[scalar-relativistic LDA] an isolated pair of neutral Br and Hf atoms, lowest electronic state found, head-on collision, by centre-of-mass energy (remark: not checked against measurements; lacks spin-orbit coupling, which matters here): distance of closest approach (at 1 eV) = 1.807 Å, distance of closest approach (at 3 eV) = 1.750 Å, distance of closest approach (at 10 eV) = 1.618 Å, distance of closest approach (at 30 eV) = 1.422 Å, distance of closest approach (at 100 eV) = 1.155 Å
[scalar-relativistic PBE0] isolated neutral Y–Cd atom pair, lowest electronic state found, head-on collision, by centre-of-mass energy (remark: not checked against measurements): distance of closest approach (at 1000 eV) = 0.687 Å, distance of closest approach (at 3000 eV) = 0.484 Å
[scalar-relativistic Hartree-Fock] isolated neutral Zn–Pt atom pair, lowest electronic state found, head-on collision, by centre-of-mass energy (remark: not checked against measurements): distance of closest approach (at 300 eV) = 0.889 Å, distance of closest approach (at 1000 eV) = 0.663 Å, distance of closest approach (at 3000 eV) = 0.4899 Å
[scalar-relativistic MP2] an isolated pair of neutral Li and Br atoms, lowest electronic state found, head-on collision, by centre-of-mass energy (remark: not checked against measurements; less sure, as one determinant describes the pair poorly): distance of closest approach (at 3000 eV) = 0.1678 Å